Computed values

At the DFT (r2SCAN) level, Ti6CSb2 [P-62m] (remark: doubtful) shows a phonon-induced electrical resistivity parallel to the basal plane at 300 K of 292.5 uOhm cm, a phonon-limited electrical resistivity ρc at 300 K of 118.5 uOhm cm, a λ of 0.711 and an electron mean free path at 300 K of 1.620 nm. According to DFT (r2SCAN), Ta5VCN2 [P3m1] has a phonon-induced electrical resistivity parallel to the basal plane at 300 K of 39.99 uOhm cm, a phonon-limited electrical resistivity ρc at 300 K of 46.58 uOhm cm, a λ of 0.671 and an electron mean free path at 300 K of 3.309 nm. According to DFT (r2SCAN), Ti2MoC2Si [P63mc] has a phonon-induced electrical resistivity parallel to the basal plane at 300 K of 26.96 uOhm cm, a phonon-limited electrical resistivity ρc at 300 K of 42.52 uOhm cm, a λ of 0.463 and an electron mean free path at 300 K of 7.345 nm. At the DFT (PBEsol) level, NbRuC [P3m1] (remark: doubtful) shows a phonon-induced electrical resistivity parallel to the basal plane at 300 K of 71.28 uOhm cm, a phonon-limited electrical resistivity ρc at 300 K of 45.52 uOhm cm, a λ of 1.418 and an electron mean free path at 300 K of 1.418 nm. According to DFT (r2SCAN), Ru5Cu [P-62m] has a phonon-induced electrical resistivity parallel to the basal plane at 300 K of 29.33 uOhm cm, a phonon-limited electrical resistivity ρc at 300 K of 23.26 uOhm cm, a λ of 0.457 and an electron mean free path at 300 K of 4.210 nm. According to DFT (PBEsol), TiZrWN3 [P-6] (on the lattice of TiNbWN3) has a phonon-induced electrical resistivity parallel to the basal plane at 300 K of 26.09 uOhm cm, a phonon-limited electrical resistivity ρc at 300 K of 35.24 uOhm cm, a λ of 0.343 and an electron mean free path at 300 K of 5.603 nm. According to DFT (r2SCAN), Ni2Ge [P-62m] has a phonon-induced electrical resistivity parallel to the basal plane at 300 K of 19.83 uOhm cm, a phonon-limited electrical resistivity ρc at 300 K of 13.09 uOhm cm, a λ of 0.242 and an electron mean free path at 300 K of 9.890 nm. At the DFT (PBEsol) level, ZrAs [P63/mmc] (started as NiAs type) shows a phonon-induced electrical resistivity parallel to the basal plane at 300 K of 45.37 uOhm cm, a phonon-limited electrical resistivity ρc at 300 K of 26.36 uOhm cm, a λ of 0.405 and an electron mean free path at 300 K of 4.486 nm. At the DFT (r2SCAN) level, Lu2Rh3Ge [R-3m] shows a phonon-induced electrical resistivity parallel to the basal plane at 300 K of 50.55 uOhm cm, a phonon-limited electrical resistivity ρc at 300 K of 16.54 uOhm cm, a λ of 0.542 and an electron mean free path at 300 K of 5.204 nm. According to DFT (PBEsol), Pt3Pd5 [R-3m] (on the lattice of Pt3Ag5) has a phonon-induced electrical resistivity parallel to the basal plane at 300 K of 13.97 uOhm cm, a phonon-limited electrical resistivity ρc at 300 K of 15.99 uOhm cm, a λ of 0.449 and an electron mean free path at 300 K of 4.472 nm. According to DFT (r2SCAN), Sc3NiAl5 [P-62m] has a phonon-induced electrical resistivity parallel to the basal plane at 300 K of 18.12 uOhm cm, a phonon-limited electrical resistivity ρc at 300 K of 22.62 uOhm cm, a λ of 0.176 and an electron mean free path at 300 K of 12.32 nm. At the DFT (r2SCAN) level, CaScSe2 [R-3m] (on the lattice of CaYSe2) shows a phonon-induced electrical resistivity parallel to the basal plane at 300 K of 40.54 uOhm cm, a phonon-limited electrical resistivity ρc at 300 K of 59.57 uOhm cm, a λ of 0.381 and an electron mean free path at 300 K of 4.236 nm. According to DFT (PBEsol), Ru2CoAl3 [P-3m1] has a phonon-induced electrical resistivity parallel to the basal plane at 300 K of 10.04 uOhm cm, a phonon-limited electrical resistivity ρc at 300 K of 10.15 uOhm cm, a λ of 0.248 and an electron mean free path at 300 K of 9.768 nm. At the DFT (r2SCAN) level, HfCuGa [P-6m2] shows a phonon-induced electrical resistivity parallel to the basal plane at 300 K of 17.15 uOhm cm, a phonon-limited electrical resistivity ρc at 300 K of 45.88 uOhm cm, a λ of 0.148 and an electron mean free path at 300 K of 16.81 nm. At the DFT (r2SCAN) level, ZrNb5N6 [R32] shows a phonon-induced electrical resistivity parallel to the basal plane at 300 K of 26.06 uOhm cm, a phonon-limited electrical resistivity ρc at 300 K of 38.46 uOhm cm, a λ of 0.225 and an electron mean free path at 300 K of 7.701 nm. According to DFT (r2SCAN), YPtP [P-6m2] has a phonon-induced electrical resistivity parallel to the basal plane at 300 K of 29.55 uOhm cm, a phonon-limited electrical resistivity ρc at 300 K of 24.15 uOhm cm, a λ of 0.408 and an electron mean free path at 300 K of 7.179 nm.